Calculations on rhombohedral AlLuO₃ (#161) (-0.8% biaxial strain in the (0001) plane) with rSCAN yield an average electron effective mass of 0.42 m₀.

With DFT (LDA), we obtain for rhombohedral MoNa₂O₆Ti (#146) (+3% biaxial strain in the (0001) plane) an average electron effective mass of 0.90 m₀.

Calculations on rhombohedral Ge₃N₈Zr₃ (#146) (-2% biaxial strain in the (0001) plane) with DFT-PBEsol yield an average electron effective mass of 1.65 m₀.

With WC, we obtain for tetragonal zircon BiO₄V (#141) (+2.4% uniaxial strain along [110]) an average electron effective mass of 1.22 m₀.

Experimentally, MoS2 (P63/mmc) has an electron mass of 0.85 m_e (approximate, electron-doped surface layer, density of order 1e13 cm-2, ARPES). With PBE+D3(BJ), we obtain for rhombohedral MoS₂ (+1% biaxial strain in the (0001) plane) (remark: doubtful) an average electron effective mass of 0.67 m₀.

Calculations on orthorhombic CdHg₂S₅Zn₂ (#44) (-1.5% biaxial strain in the (010) plane) with PBE+D3(BJ) yield an average electron effective mass of 0.09 m₀.

Calculations on orthorhombic AgCuHgI₄ (#16) with vdW-DF yield an average electron effective mass of 0.22 m₀.

Calculations on a nanosheet of B₂NP with DFT-PBEsol (remark: doubtful: the differences between the cells may be largely numerical noise or rounding) yield an average electron effective mass of 0.55 m₀.

Calculations on monoclinic Al₃Ga₂InN₆ (#8) (-2.4% biaxial strain in the (010) plane) with DFT-PBE yield an average electron effective mass of 0.23 m₀.

With DFT-r2SCAN, we obtain for hexagonal MoSe₈W₃ (#187) (on the lattice of W3MoS8) an average electron effective mass of 0.38 m₀.

With DFT-PBEsol, we obtain for monoclinic Cs₂PbSe₃ (#12) (on the lattice of Cs2SnSe3) (remark: doubtful) an average electron effective mass of 0.33 m₀.

Calculations on orthorhombic BaI₃Rb (#62) (on the lattice of RbPbI3) with RPBE yield an average electron effective mass of 0.77 m₀.

With BLYP+D3(BJ), we obtain for rhombohedral Al₂Ga₃N₅ (#160) (-0.75% biaxial strain in the (0001) plane) an average electron effective mass of 0.24 m₀.

With rev-vdW-DF2, we obtain for SnGeSe2 (Pmn21) (+0.8% biaxial strain in the (010) plane) an average electron effective mass of 0.29 m₀.

With DFT-r2SCAN, we obtain for orthorhombic IIn (#63) (+0.8% uniaxial strain along [010]) an average electron effective mass of 0.25 m₀.

With DFT-PBEsol, we obtain for orthorhombic GeO₆Ti₂ (#21) (remark: doubtful) an average electron effective mass of 1.57 m₀.